Computed values

We ran PBE on Ga₃Al₂P₅ (I-4m2) and found that its me* is 0.31 m_e.

When Al is calculated with LDA, the density of states within about 0.2 eV of the Fermi energy is 0.401 states/eV per atom and the average Fermi velocity is 15.13 10⁵ m/s.

When NiAu2AgSn4 (P2/m) is calculated with PBE, the average volume per atom is 22 Å3/atom.

We ran SevenNet-0 (machine-learned potential) on Y₂SmO₄Cl (P4/mmm) (remark: without LO-TO splitting) and found that its highest optical phonon frequency at Γ is 524 cm-1.

When MgZnGeO4 (I212121) (+1.2% uniaxial strain along [010]) is calculated with rigid-ion Morse (force field), the energy difference ΔE with respect to the unstrained lattice is 0.251 meV atom⁻¹ and the uniaxial stress (tension positive) is 0.554 GPa.

We ran MACE-MPA-0 (machine-learned potential) on AlBiSc₂O₆ (R3) and found that its average volume per atom is 12 Å3/atom.

When Ga3Al5As8 (P3m1) (+2.4% biaxial strain in the (11-20) plane) is calculated with LDA, the theoretical minimum vertical band gap is 0.607 eV.

We ran PBE+U on CrMn₂Sr₅O₁₀ (I4/mmm) and found that its length of lattice vector a is 5.396 Å and its length of lattice vector c is 17.19 Å.

We ran HSE06 on a sheet of Sb2Te3 (+0.5% biaxial strain in its plane) and found that its ionization potential is 5.3 eV.

When Zr₅SiN₈ (F-43m) is calculated with LDA, the theoretical energy band gap is 0.6 eV.

When CaZn3O4 (Amm2) is calculated with r2SCAN (remark: doubtful), the hole effective mass mh* harmonically averaged over directions is 0.738 m_e.

When AuCl (P6₃mc) is calculated with PBE (remark: doubtful: it relaxed to a cell whose proportions differ from the given one's by over 8%), the softest optical mode frequency at q = 0 (negative if unstable) is -75.91 cm-1.